Task: estimate the DFT (PBEsol) result for cubic perovskite barium zirconium oxide (+1% biaxial strain in the (110) plane).
Answer: strain energy 2.658 meV per atom and average in-plane stress (tensile positive) 3.076 GPa

Q: What does PET-OMAD-S (machine-learned potential) give for Lu₂Ni₁₂P₇ in P-6 (+1.5% biaxial strain in the (0001) plane)?
A: The strain energy is 4.301 meV per atom and the average in-plane stress (tensile positive) is 3.946 GPa.

Q: What does DFT (PBE) give for CdAgPO4 in Cmcm (-1.5% biaxial strain in the (001) plane, other dimensions held)?
A: The strain energy is 4.421 meV per atom and the average in-plane stress (tensile positive) is -3.776 GPa.

Q: What does GFN1-xTB (tight binding) give for Pb₄SSe₂Te in R3m (+1% biaxial strain in the (0001) plane)?
A: The strain energy is 1.221 meV per atom and the average in-plane stress (tensile positive) is 0.736 GPa.

Task: estimate the PET-MAD-S 1.6 (machine-learned potential) result for CsPbBr2Cl in P4/mmm (+2% biaxial strain in the (110) plane, other dimensions held).
Answer: strain energy 4.704 meV per atom and average in-plane stress (tensile positive) 0.888 GPa

Q: What does DFT (PBEsol) give for HfZr₃O₈ in P-4m2 (-0.8% biaxial strain in the (001) plane)?
A: The strain energy is 2.741 meV per atom and the average in-plane stress (tensile positive) is -4.763 GPa.

Task: estimate the PET-OMAD-S (machine-learned potential) result for Ba₂Cu₂PSb in P-6m2 (+3% biaxial strain in the (0001) plane, other dimensions held).
Answer: strain energy 18.29 meV per atom and average in-plane stress (tensile positive) 3.610 GPa

Task: estimate the DFT (PBE) result for Cs₂NaBiI₆ in Fm-3m (-0.75% biaxial strain in the (111) plane).
Answer: strain energy 0.307 meV per atom and average in-plane stress (tensile positive) -0.123 GPa

Q: What does PET-OMat-S (machine-learned potential) give for SrNbO₃ in P4/mbm (+1.6% uniaxial strain along [001])?
A: The strain energy is 2.571 meV per atom and the stress along the uniaxial loading direction (positive for tension) is 3.783 GPa.

Q: What does SevenNet-0 (machine-learned potential) give for PtPd₂ in I4/mmm (-2% uniaxial strain along [100])?
A: The strain energy is 3.422 meV per atom and the stress along the uniaxial loading direction (positive for tension) is -3.718 GPa.

Q: What does DFT (PBEsol) give for Cd₂AsCl in R3m (+1.6% biaxial strain in the (0001) plane)?
A: The strain energy is 3.897 meV per atom and the average in-plane stress (tensile positive) is 1.415 GPa.

Task: estimate the CHGNet 0.3.0 (machine-learned potential) result for Fe2TiO5 in Cmcm (-1.5% biaxial strain in the (100) plane).
Answer: strain energy 2.999 meV per atom and average in-plane stress (tensile positive) -2.758 GPa

Task: estimate the MACE-MPA-0 (machine-learned potential) result for WMoGeSi₃ in P4mm (-2% biaxial strain in the (001) plane).
Answer: strain energy 21.37 meV per atom and average in-plane stress (tensile positive) -12.88 GPa

Task: estimate the DFT (PBEsol) result for stannite Ag₂ZnSnTe₄ (-3% uniaxial strain along [001]).
Answer: strain energy 2.392 meV per atom and stress along the uniaxial loading direction (positive for tension) -0.763 GPa

Q: What does PET-OMat-S+D3(BJ) (machine-learned potential) give for W₃MoSe₆Te₂ in Pmm2 (+5.4% shear strain between [010] and [001])?
A: The strain energy is 2.580 meV per atom and the stress in shear is 0.571 GPa.

Q: What does MACE-MPA-0 (machine-learned potential) give for cubic SrTiO3 in Pm-3m (+0.75% uniaxial strain along [111])?
A: The strain energy is 0.584 meV per atom and the stress along the uniaxial loading direction (positive for tension) is 2.023 GPa.